Calculated properties

## initially bare monoclinic HfO2(-111), then modified (O replaced by 2 F: 1.5 per nm²), recoil ejection of HfF from the surface, kick along the outward normal to the group HfF as a whole with ligands that it shared with its neighbours, which has 6 Hf-O and 1 F-Hf bonds to the surface and whose Hf lies 1.93 Å below the highest atom, 1.31 nm² cell at 0 K, one trajectory after a recoil of 25.41 eV, the departing fragment being the kicked atoms with any ligands that hung on them, less any that have broken away
r²SCAN molecular dynamics results
magnetization inside the outgoing fragment's atomic spheres at 231.02 fs: 0.07 Bohr magnetons

## amorphous In2O3, H atom (neighbours In at 1.82 Å (which has 4 O), In at 2.13 Å (5 O), In at 2.44 Å (4 O); nearest O at 2.79 and 2.81 Å) at an O vacancy holding two H (charge +2; as one H on metal and a hydroxyl; the missing O was bonded to 4 In; nearest metals In at 2.0 Å, In at 2.3 Å, In at 2.4 Å, In at 2.9 Å and In at 4.0 Å)
LAK on r²SCAN geometries results
remark: such values missed their lab check, which had only other elements; a learned potential made the glass
NQCC C_Q for ²H: 0.043 MHz
electric field gradient asymmetry parameter: 0.48

## freestanding (0001)-oriented film of wurtzite ZnO (P63mc, 7 cation layers thick), 2×2 cell, with 2 × (OH⁻ added on the positive face and H⁺ added on the negative face), doped with 1 In for Zn and 1 N for O per 36 Å² cell, dopants in the outermost cation layer at the polarization's positive face
r²SCAN+rVV10 results
remark: not checked against measurements; sensitive to the arrangement of H
change in vacuum-level offset upon doping (positive-polarization face minus negative-polarization face): 1.36 eV

## OH-terminated α-cristobalite SiO2(101) with 4.9 single Si-OH groups per nm², band of the antisymmetric C-H stretch of CH2 bonded to C and Ru (2 modes per cell) at the reacting site after the step O-H* + Ru(EtCp)(dmpd) → O-Ru(dmpd)* + EtCpH (dmpd = 2,4-dimethylpentadienyl), 1.6 nm² cell
GGA-PBEsol results
remark: such values missed their lab check in r2SCAN+rVV10; the product may have lower forms
mean harmonic wavenumber weighted by IR intensity: 3070 cm-1

## regular Si-Si bond with added H and OH near the interface of SiO2 on Si0.75Ge0.25(001) strained to Si, 1.6 Å into the Si0.75Ge0.25 from interface 1
HISS results
remark: one site in one model; one charge is only metastable; a lower structure may be missing; its depth differs with its charge; the same calculation in HSE06 missed its lab check
(+2/0) charge transition level above the VBM of Si0.75Ge0.25: -0.20 eV
(+1/0) charge transition level above the VBM of Si0.75Ge0.25: -0.46 eV

## gaseous ZrF(OH)2, name: fluorodihydroxozirconium
binary-encounter-Bethe (BEB) theory on G0W0 levels//ωB97X-D3(BJ) results
remark: not checked against measurements
maximum total EI cross section: 10.2 Å²
electron energy at which the ionization cross section peaks: 88 eV

## thermal ALD process for Ti5Si3 with TiI4 as the first precursor and SiH3CH3 as the second reactant on Si- and Ti-co-terminated Ti5Si3(0001), doses: 10 Pa for 2 s then 100 Pa for 10 s, with 5 s purges
a mean-field microkinetic model on optB88-vdW//rev-vdW-DF2 (worse than guessing on published processes) results
remark: this model missed its lab check; saturation is unsure, as dense layers rebuild the surface; no growth of Ti5Si3, with solid SiC favoured; that may be false, as this functional puts deposition too far uphill
net Si loading per cycle at T = 300 °C: 0.00 atoms/nm²
net Ti loading per cycle at T = 300 °C: 0.00 atoms/nm²
net Si loading per cycle at T = 400 °C: 0.00 atoms/nm²
net Ti loading per cycle at T = 400 °C: 0.00 atoms/nm²

## Ru (P63/mmc), Ti-P pair (Ti on Ru's site and P on Ru's site), 96-site supercell
PBEsol on rescaled r²SCAN geometries results
remark: the same calculation in r2SCAN missed its lab check on indium's pairs in Cu and Ag; the interaction reaches far, so further shells and periodic images may matter
binding energy Eb in the most energetically favorable arrangement identified (positive values indicate attraction): 0.203 eV

## aqueous cleavage of the Si-C bond of Si(OH)2F-CH2SiH3 (a cluster model of SiC or SiCO) by water (helped by ethylenediamine), 3 further explicit waters, etchant at 1 mol/L, associative path
LC-ωPBE-D3(BJ)/SMD//B3LYP-D4 results
remark: this method missed its lab check
reactant-complex free energy at 25 °C, referenced to the free reactants: -2.5 kJ mol⁻¹
Gibbs energy change at 25 °C on going from the separated reactants to transition state 1 (Si-O formation accompanied by 2 H transfers): 34.2 kJ mol⁻¹
ΔGIM relative to the sum of the isolated reactants (adduct intermediate, T = 25 °C): 27.2 kJ mol⁻¹
ΔG(TS2) vs. separated reactants (Si–C scission, 2 H transfers, 25 °C): 122.7 kJ mol⁻¹
product-complex free energy at 25 °C, referenced to the free reactants: -82.7 kJ mol⁻¹

## HCHO/D0_23-ZrAl3(110) (Al-terminated)
optB88-vdW//rev-vdW-DF2 results
remark: the same calculation in rev-vdW-DF2 missed its lab check on binding energies
adsorption Gibbs free energy ΔG_ads(T, p) at T = 200 °C and p = 10 Pa, harmonic approximation: -0.69 eV
adsorption Gibbs free energy ΔG_ads(T, p) at T = 300 °C and p = 10 Pa, harmonic approximation: -0.44 eV
adsorption Gibbs free energy ΔG_ads(T, p) at T = 400 °C and p = 10 Pa, harmonic approximation: -0.19 eV

## a-InGaZnO (In:Ga:Zn = 1:2:1), O atom (bonded to 2 Ga and 1 Zn; 3.28 Å from the defect) at an O vacancy holding one H (charge +1; as H on metal; the missing O was bonded to 2 Ga and 1 Zn; nearest metals Ga at 1.6 Å, Zn at 2.6 Å, Ga at 2.7 Å, Ga at 2.9 Å and Ga at 3.1 Å)
r²SCAN results
remark: not checked against measurements; a learned potential made the glass; without the cell's charged background, about 0.2 eV higher per unit of positive charge; with the core hole its sign may differ
initial-state O 1s core-level shift (CLS) from the mean O binding energy in the defect-free film: 0.40 eV
O 1s binding energy shift without final-state effects, relative to the same atom in the absence of the defect: 0.14 eV

## [TiCl5(H2O)]²⁻ in aqueous solution, octahedral, doublet
B3LYP-D4/C-PCM with no outer waters results
maximum harmonic frequency ω_max: 3803 cm-1

## wurtzite GaN (P63mc), Ca on Ga's site next to Mg on Ga's site, charge -1, spin 1/2, about Cs symmetry, nucleus: Mg with 4 N at 2.01 to 2.09 Å, part of the defect, 2.09 Å from the atom with the most spin
PBEsol on HSE06 geometries results
²⁵Mg quadrupolar coupling constant CQ: 8.88 MHz
integrated spin magnetization in the atom's Voronoi volume: 0.001 electrons

## homogeneous gas reaction in which Zr(CH3)2F2 and Al(CH3)3 swap ligands to yield Zr(CH3)3F and Al(CH3)2F
ωB97X-D3(BJ) results
entropy of reaction at 298 K and 1 bar: 8.8 J/(mol K)
vibrational zero-point term in ΔrH: -2.5 kJ mol⁻¹

## vacancy-compensated N-doped tetragonal HfO2 (P42/nmc), with N on 3.12% of anion sites and vacancies on 1.56% of O sites, clamped to the polar phase's (001) plane at -2% biaxial strain, in its own lowest orientation, Hf32O61N2 cell
r²SCAN+rVV10 results
remark: the tetragonal cell is distorted, and is tetragonal only on average
ρ: 10.665 g/cc
effective polar-mode frequency: 235 cm-1

## P21/c-phase ZrO2 with an uncompensated oxygen-vacancy concentration of 3.12% of oxygen sites, clamped to the polar phase's (111) plane at 0% biaxial strain, in its own lowest orientation, Zr32O62 cell
HSE06 on r²SCAN+rVV10 geometries results
remark: not checked against measurements; the monoclinic phase is strongly distorted
ΔE_HOMO relative to the polar Pca2_1 film, aligned at the anions: 0.50 eV
CBM relative to the polar Pca21 film's CBM, anion-aligned: 0.07 eV

## gas-phase dissociation Te(OH)(OtBu) → Te(OH) + OtBu
ωB97M-V//ωB97X-D3(BJ) results
remark: not checked against measurements
D_0: 2.41 eV

## substitutional C on an O site near the amorphous HfO2/amorphous InGaZn4O7 interface, 6.2 Å into the amorphous InGaZn4O7 from interface 1
r²SCAN results
remark: one site in one model; one charge is only metastable; includes a wider rearrangement of the stack; an unsure charge correction; the same calculation in HSE06 missed its lab check
+6/+5 trap level above the valence band edge of amorphous InGaZn4O7: 3.82 eV

## Ge•(Si₂Ge) dangling bond near the relaxed Si0.5Ge0.5(001)/SiO2 boundary, 0.5 Å into the Si0.5Ge0.5 from interface 2, total charge 0, reaction: Ge-H + HF → Ge-F + H2
r²SCAN results
remark: one path at one site in one model; the products have a lower arrangement; not checked against measurements
energy of the final configuration relative to an isolated uncharged passivated centre and one HF molecule in vacuum: 0.39 eV

## (110) facet of CuCl, reaction Cu* + Cl* + PMe3(g) → Cu vacancy + CuCl(PMe3)(g) at a top Cu atom (originally bonded to 3 Cl), 1.60 nm² cell
HSE06-D3(BJ)//r²SCAN+rVV10 results
remark: not checked against measurements; the whole slab distorted, so it may not be the real surface
ΔE_rxn per atom removed (overall reaction): 0.59 eV

## cubic Cu (copper) (Fm-3m), gallium atoms randomly occupying copper lattice sites, 12.0 per 100 lattice sites
GGA-PBEsol results
shortest Ga–Ga distance: 2.61 angstrom
smallest separation between any gallium atom and its nearest copper neighbour: 2.44 angstrom
shortest Cu–Cu distance: 2.47 angstrom

## a-Si3N4 surface at coverages of 4.3 nm⁻² for NH2 and 4.3 nm⁻² for NH, etch step (*N)3Si(OH) + H2O(g) + H2O(g) → (*N)2Si(OH)2 + *NH + H2O(g) (H2O breaking the Si-N back bond, with a second H2O as the proton's relay), at the Si that starts bonded to O at 1.65, N at 1.74, N at 1.75 and N at 1.77 Å, whose 1.75 Å bond breaks, 1.16 nm² cell
r²SCAN+rVV10 results
remark: one patch of a glass that a learned potential made; one site of one small amorphous model; the surface is metastable, as it has a lower form
lower limit of the transition-state imaginary vibrational frequency: 913 cm-1

## HfS2 (P-3m1) with As on 2.08% of the S sites (6.2×10²⁰ cm⁻³), bulk layered crystal, periodic array of neutral dopants, at the undoped r2SCAN+rVV10 lattice, no spin-orbit coupling
HSE06 on r²SCAN+rVV10 geometries results
remark: not checked against measurements; the valence band edge is ill-defined
calculated mean energy of the second-lowest minority-spin As p level in the gap (above the valence band edge): 1.09 eV
calculated bottom of the second-lowest minority-spin As p level in the gap (above the valence band edge): 1.07 eV
calculated top of the second-lowest minority-spin As p level in the gap (above the valence band edge): 1.10 eV
filling of the second-lowest minority-spin As p level in the gap: 0.0 %
share on As of the second-lowest minority-spin As p level in the gap: 34 %

## cubic C (carbon) (Fd-3m), nearest-neighbor C_i–S_C pair, in its lowest form at each charge
HSE06 results
ΔE^f (q = +2, EF = Ev, hydrostatic, ΔV/V0 = -1.5%): 732 meV
ΔE^f (q = +2, EF = Ev, hydrostatic, ΔV/V0 = +1.5%): -713 meV
E_f(ε) − E_f(0) for charge state q = +2 with EF at the VBM, biaxial strain ε = -2% in the (001) plane, most favorable orientation: 1518 meV
E_f(ε) − E_f(0) for charge state q = +2 with EF at the VBM, biaxial strain ε = +2% in the (001) plane, most favorable orientation: -1640 meV
formation enthalpy change of the defect in charge state +2 with uniaxial loading along [110] to -1% strain, preferred orientation, Fermi energy at the valence-band edge: 379 meV
formation enthalpy change of the defect in charge state +2 with uniaxial loading along [110] to +1% strain, preferred orientation, Fermi energy at the valence-band edge: -471 meV